Computed values

Crystal	Space group	Case	Theory	Work function [eV]
silver zirconium fluoride Ag<sub>6</sub>ZrF<sub>12</sub>	#148	(10-11) surface, terminated by F over AgF	r2SCAN meta-GGA	6.21
intermetallic CaNi<sub>5</sub>	#191	(10-11) surface, terminated by Ni over Ni and Ni	r2SCAN meta-GGA	4.22